Calculated properties

We ran PET-MAD-S 1.6 (machine-learned potential) on NbRuAs in F-43m, no. 216 and found that its Hill shear modulus is 62.96 GPa, its modulus of elasticity (Hill average) is 168.4 GPa, its elastic constant C11 is 243.7 GPa, its elastic constant C12 is 136.6 GPa, its elastic constant C44 is 70.14 GPa and its ν_H is 0.337. We ran DFT-r2SCAN on luzonite-type In0.25Ga0.75P in P-43m, no. 215 and found that its calculated E_g is 1.60 eV. We ran SevenNet-0 (machine-learned potential) on BaPdSi3 in I4mm and found that its ΔE_f is -0.50 eV per atom. When Cs2RuBr2Cl4 in I4/mmm, no. 139 is calculated with MACE-MPA-0 (machine-learned potential) (remark: doubtful: the cell and its end members may not have kept one structure), the E_mix (ref. Cs2RuBr6 and Cs2RuCl6, both Fm-3m) is 2.217 meV per atom. When ScZrTi2P2 in I4mm is calculated with PET-MAD-S 1.6 (machine-learned potential) (remark: without LO-TO splitting), the highest-frequency Γ mode without LO–TO splitting is 358 cm^-1. When Li2AgSn in Fm-3m, no. 225 (same cell size and shape as Rh2AgSn) is calculated with DFT-PBEsol (remark: doubtful: two programs disagree under PBEsol), the bulk resistivity at room temperature is 12.8 μΩ·cm. We ran r²SCAN+SOC on NdHI2 in P6_3/mmc, no. 194 (sheared by +0.75% between the [11-20] and [0001] axes) (remark: doubtful: the cells may be in different spin or electronic states, so their differences needn't come from the stated change) and found that its calculated E_g is 1.16 eV. We ran GLLB-SC on SrCaMgAsP in Cmc2_1, no. 36 and found that its CBM effective mass is 0.38 m₀. When KTlCu2BrCl3 in P1, no. 1 is calculated with DFT-r2SCAN, the ΔE_f is -1.10 eV per atom. We ran DFT-r2SCAN on Ga2O3 in R-3 (at 6 GPa) and found that its lowest ω_opt(Γ) (< 0 if imaginary) is 139.4 cm^-1, its mean clamped-ion dielectric constant is 3.811, its long-wavelength refractive index n_∞ averaged over polarisation directions is 1.952 and its birefringence Δn (n_e − n_o) is -0.088. In the lab, Ga2O3 (C2/m) at ambient pressure shows a refractive index of 1.93. In the lab, Ga2O3 (β, C2/m) at ambient pressure shows an electronic permittivity of 3.6. When thortveitite-type Sc2Ge2O7 is calculated with DFT-PBEsol, the lowest ω_opt(Γ) (< 0 if imaginary) is -57.85 cm^-1. We ran Tersoff (force field) on zinc-blende Si0.5Ge0.5 ([110] axis strained uniaxially by +0.75%) and found that its ΔE vs. the undeformed cell is 0.544 meV per atom and its uniaxial stress (tension positive) is 1.094 GPa. We ran DFT-HSE06 on YScAu2Ge2 in P3m1, no. 156 ((0001) in-plane biaxial strain of +0.8%) and found that its volume per atom is 19.9 Å³ per atom. We ran HISS on Ba4GeP in P4/mmm, no. 123 (sheared by +5.4% between the [110] and [001] axes) and found that its calculated E_g is 0.00 eV. When LiSr2AgO4 in P4/mmm, no. 123 ([001] axis strained uniaxially by +1.5%) is calculated with rVV10, the volume per atom is 14.4 Å³ per atom. When Mg2YSi2 in P4/mmm is calculated with mBEEF, the DOS within ~0.2 eV of E_F is 0.285 states/eV per atom. We ran HSE06+D3(BJ) on InSbS3 in Cmc2_1, no. 36 and found that its calculated E_g^dir is 1.758 eV. When NbMo5W2 in P-4m2, no. 115 is calculated with DFT-HSE06, the ΔE_f is 0.09 eV per atom. When RbCu3SSe in P3m1 is calculated with DFT-HSE06, the volume per atom is 27.8 Å³ per atom. When RbNaLi2Se2 in P4mm (on the lattice of RbNaLi2S2) is calculated with DFT-r2SCAN, the calculated E_g is 2.71 eV. When TiAl3-type VPt3 ([110] axis strained uniaxially by +1.5%) is calculated with HSEsol, the lowest ω_opt(Γ) (< 0 if imaginary) is 106.3 cm^-1. When RbMgCl3 in Pm-3m, no. 221 ((110) in-plane biaxial strain of +1%) is calculated with DD-r²SCANH, the calculated E_g^dir is 8.195 eV. We ran PET-OMAD-S (machine-learned potential) on LaCo2Ge2 in I4/mmm (remark: without LO-TO splitting) and found that its highest-frequency Γ mode without LO–TO splitting is 290 cm^-1. We ran HSE12 on ErPtBi in F-43m, no. 216 and found that its calculated E_g is 0.00 eV.